Calculated properties

r2SCAN + spin-orbit coupling run on Bi3GaO6 (Cmc21), electrons finished: Seebeck coefficient at 600 K (doping 1e+18 per cm³) = -638 μV/K, Seebeck coefficient at 600 K (doping 1e+19 per cm³) = -440 μV/K, Seebeck coefficient at 600 K (doping 1e+20 per cm³) = -249 μV/K, Seebeck coefficient at 600 K (doping 1e+21 per cm³) = -86 μV/K
r2SCAN run on monoclinic Sr2PdHfO6 (P2_1/c), temperature: 600 K finished: lattice thermal conductivity (a) = 2.2 W/(m K), lattice thermal conductivity (b) = 2.2 W/(m K), lattice thermal conductivity (c) = 2.2 W/(m K)
r2SCAN+U run on O3-LiCrO2 finished: mean phonon frequency (Li) = 337 cm-1, mean phonon frequency (Cr) = 326 cm-1, mean phonon frequency (O) = 471 cm-1
r2SCAN+U run on mullite-type LaMn2O5, temperature: 600 K finished: lattice thermal conductivity (a) = 4.1 W/(m K), lattice thermal conductivity (b) = 5.6 W/(m K), lattice thermal conductivity (c) = 6.3 W/(m K)
r2SCAN run on orthorhombic RuTa2O7F (Cmmm) finished: vibrational free energy (50 K) = 70 meV/atom, vibrational free energy (100 K) = 69 meV/atom, vibrational free energy (200 K) = 61 meV/atom, vibrational free energy (298 K) = 45 meV/atom, vibrational free energy (600 K) = -38 meV/atom, vibrational free energy (1000 K) = -202 meV/atom
r2SCAN+U run on MgNi4O8 (R-3m) finished: rms displacement along one axis at 298 K (Mg) = 0.075 Å, rms displacement along one axis at 298 K (Ni) = 0.058 Å, rms displacement along one axis at 298 K (O) = 0.069 Å
r2SCAN run on trigonal SrZn2P2 (P-3m1) finished: highest mode slope = 5.0 cm-1/GPa, highest mode Gruneisen parameter = 1.15, least Gruneisen parameter of modes from 50 cm-1 = 0.8, bulk modulus = 70 GPa
r2SCAN + spin-orbit coupling run on trigonal Mg3Ta6O11 (P-3m1) (remark: The undoped crystal's own electrons and holes change the coefficient by 10 μV/K or more up to 10¹⁹ per cm³ at 600 K and up to 10²⁰ at 900 K, and the second set's often at heavier doping and lower temperature too. Those values, of which some even have their sign reversed, hang on the gap, and on giving electrons and holes the same relaxation time. r2SCAN usually makes a gap too narrow. HSE06 gives these bands a gap of 1.17 eV) finished: undoped Seebeck coefficient with scattering by density of states (300 K) = 395 μV/K, undoped Seebeck coefficient with scattering by density of states (600 K) = 122 μV/K, undoped Seebeck coefficient with scattering by density of states (900 K) = 15 μV/K
r2SCAN run on hexagonal Ti5Ge3O (P6_3/mcm) finished: highest phonon frequency = 514 cm-1, mean phonon frequency = 239 cm-1, Debye temperature of the mean phonon frequency = 459 K, widest phonon gap = 0 cm-1, zero point energy = 44.5 meV/atom, isochoric specific heat at 298 K = 0.421 J/(g K)
r2SCAN run on triclinic La3(BO3)S3 (P-1), temperature: 600 K finished: lattice thermal conductivity (a) = 1.6 W/(m K), lattice thermal conductivity (b) = 1.3 W/(m K), lattice thermal conductivity (c) = 1.5 W/(m K)
HSE06 + spin-orbit coupling run on tetragonal AgCd2GaTe4 (I-42m), mobile electrons finished: highest power factor over relaxation time (300 K) = 1.2 ×10¹⁰ W/(m K² s), highest power factor over relaxation time (600 K) = 3.3 ×10¹⁰ W/(m K² s), highest power factor over relaxation time (900 K) = 9.7 ×10¹⁰ W/(m K² s)
r2SCAN run on trigonal BaSrGa2Si2 (P-3m1) finished: electron phonon coupling lambda = 1.55, three lowest branches share of lambda = 81 %, superconducting temperature = 7.6 K, superconducting temperature anisotropic = 7.7 K, superconducting temperature by McMillan's formula = 7.3 K, superconducting temperature by Allen and Dynes formula = 8.4 K
r2SCAN run on orthorhombic BaCa2WN4 (Pmn2_1) finished: strongest infrared line = 689 cm-1, strongest infrared line's intensity = 2285 km/mol, total infrared intensity = 8158 km/mol, highest polar longitudinal frequency = 898 cm-1
r2SCAN+rVV10 run on monoclinic Sn2PO4 (C2) (remark: has imaginary modes; without LO-TO splitting) finished: top optical phonon = 1007 cm⁻¹
r2SCAN run on monoclinic V2O3(SeO4)2 (C2/c), temperature: 600 K finished: lattice thermal conductivity within one 100 nm grain (a) = 1.9 W/(m K), lattice thermal conductivity within one 100 nm grain (b) = 1.3 W/(m K), lattice thermal conductivity within one 100 nm grain (c) = 1.5 W/(m K)
r2SCAN+rVV10 run on monoclinic Ba2GeAs2 (P2_1/c), temperature: 300 K finished: cubic forces at classical thermal displacements percent of harmonic = 20, four phonon percent of heat carrying phonons scattering = 5, tunnelling percent of conductivity = 7
r2SCAN+U+rVV10 run on monoclinic C4H6NiO6 (P2_1/c) finished: isochoric specific heat at 298 K = 0.884 J/(g K)
r2SCAN+rVV10 run on monoclinic Ba2SrGa2As4 (C2/m) (remark: without LO-TO splitting) finished: top optical phonon = 248 cm⁻¹
r2SCAN+U run on triclinic Ca2Mo3O8 (P-1), temperature: 600 K finished: lattice thermal conductivity = 3.8 W/(m K), isotopically pure lattice thermal conductivity = 3.9 W/(m K), lattice thermal conductivity in 100 nm grains = 3.0 W/(m K), lattice thermal diffusivity = 1.3 mm²/s, isochoric heat capacity = 2.87 MJ/(m³ K), heat capacity weighted anharmonic linewidth percent of frequency = 3.5
r2SCAN run on wurtzstannite Cu2ZnSnS4 finished: static permittivity = 11.1
r2SCAN run on hexagonal Sr3Ta6Si4O26 (P-62m) (remark: signs depend on the cell's orientation) finished: piezoelectric stress coefficient (e11) = -1.02 C/m²
r2SCAN run on monoclinic Bi2Si2O7 (C2/m) (remark: without LO-TO splitting) finished: top optical phonon = 1050 cm⁻¹
HSE06 + spin-orbit coupling run on triclinic Cu4Mo5O17 (P-1), mobile electrons (remark: The electrons are so heavy that they may hop rather than move in bands, which the calculation assumes) finished: Seebeck coefficient at 600 K (doping 1e+18 per cm³) = -740 μV/K, Seebeck coefficient at 600 K (doping 1e+19 per cm³) = -542 μV/K, Seebeck coefficient at 600 K (doping 1e+20 per cm³) = -344 μV/K, Seebeck coefficient at 600 K (doping 1e+21 per cm³) = -152 μV/K
r2SCAN run on monoclinic As2O3 (P2_1) finished: refractive indices for light polarised (at θ = 11° from z and φ = 0° from x) = 1.811, refractive indices for light polarised (along b) = 1.961, refractive indices for light polarised (at θ = 79° from z and φ = 180° from x) = 1.998 [experiment: As2O3 (cubic (octahedral)): refractive index = 1.748 (single crystal, red light)]